Simulation summary

Al2In4N3P3 (space group Cm), selenium substituting for phosphorus (next to 2 Al and 2 In), 1 in 9 by HSEsol → DOS within ~0.4 eV of E_F 0.059 states/eV per atom
Sc2TeSe (space group P-6m2), neutral carbon interstitial, 48-atom cell by MS-PBEl → DOS within ~0.4 eV of E_F 0.613 states/eV per atom
TiZrSe4 (space group P2/m) by r2SCAN+D3(BJ)-ATM → DOS within ~0.4 eV of E_F 0.179 states/eV per atom
Ba2Zn4In3Sn (space group C222), Cu substituting for Zn (site 2 of 3), 1 in 12 by HSE06 → DOS within ~0.4 eV of E_F 0.378 states/eV per atom